crystal  symmetry  case  method  remark  result
Y4Bi3  I-43d  neutral Bi interstitial, 28-atom cell  LDA  -  density of states within about 0.4 eV of the Fermi level 0.802 states/eV per atom
Ba2MgO3  C2/c  -  r2SCAN+D3(BJ)-ATM  -  formation energy -2.9 eV per atom
MnCl2Br2  P-1  neutral interstitial H atom, 30-atom host supercell, chemical potentials taken from the elemental phases  HSE06  doubtful: it includes the strain energy of another functional's geometry  formation energy -1.1 eV
Sn2Ge6Se7Te  Pm  neutral Ge vacancy (site 3 of 6), 32-atom host supercell, chemical potentials taken from the elemental phases  HSE06  doubtful: it includes the strain energy of another functional's geometry  formation energy 1.7 eV
CuAl8(110) slab  I4/mmm  11.9 Å thick layer  LDA  -  density of states within about 0.2 eV of the Fermi level 0.375 states/eV per atom
TiTaAl  P63/mmc  -  PBEsol  -  bulk modulus 156 GPa
potassium azide (KN3)  R-3m  (11-20) facet, 6.2 Å thick layer  HSE06  -  surface energy 0.2 J/m²
TiCoCu2  Fmmm  -  SevenNet-l3i5 (machine-learned potential)  -  elastic constant C44 80.76 GPa; Poisson's ratio (Hill average) 0.398; longitudinal speed of sound in a polycrystal 5.081 km/s; transverse speed of sound in a polycrystal 2.089 km/s; elastic Debye temperature 304.6 K
RbPS3  Immm  As-on-P substitution, 1/8 substitution  r²SCAN  -  lattice constant a 7.042 Å; lattice constant b 8.636 Å; lattice constant c 9.375 Å; mean distance from the doped site to its 4 nearest neighbours 2.183 Å; change in volume per atom 0.625 %
TiNiAl5  R3m  Cd substituting for Al (site 5 of 5), 1 in 20  PET-MAD-S 1.6 (machine-learned potential)  -  substitution energy 0.8 eV
IrNi(100) slab  I41/amd  5.4 Å thick layer  vdW-DF-C09  -  density of states within about 0.2 eV of the Fermi level 1.708 states/eV per atom
La6In2Au10Ag3Ga9  C2  close dopant pair  PBEsol  -  density of states within about 0.4 eV of the Fermi level 0.531 states/eV per atom; interaction energy of the pair (negative for attraction) 0.123 eV
L12 Fe3Pt  Pm-3m  Cu-on-Fe substitution, 1/24 substitution  PBEsol  -  substitution energy 0.0 eV
MgHf4S8  C2/m  neutral Mg-on-Hf antisite (site 1 of 2), 26-atom host supercell, chemical potentials taken from the elemental phases  HSE06  doubtful: it includes the strain energy of another functional's geometry  formation energy 0.6 eV
WRh3  P63/mmc  Ru-on-W substitution, 1/6 substitution  HSE06  -  substitution energy 1.9 eV
Pd6ZnIn5(010) slab  C2/m  6.8 Å thick layer  r2SCAN+SOC  doubtful: it includes the strain energy of another functional's geometry  surface energy 0.8 J/m²